Computed values

r2SCAN+rVV10 gives AgAu2SiTe4 (I-42m) an imaginary part of the dielectric constant due to interband transitions at 0.5 eV of 15, an imaginary part of the dielectric constant due to interband transitions at 0.75 eV of 14, an imaginary part of the dielectric constant due to interband transitions at 1 eV of 6.5, an imaginary part of the dielectric constant due to interband transitions at 1.25 eV of 3.6, an imaginary part of the dielectric constant due to interband transitions at 1.5 eV of 4.6 and an imaginary part of the dielectric constant due to interband transitions at 2 eV of 6.0.

r²SCAN predicts that Hf6Pt7Al16 (Fm-3m) has an imaginary part of the dielectric constant due to interband transitions at 3 eV of 19 and an imaginary part of the dielectric constant due to interband transitions at 5 eV of 9.5.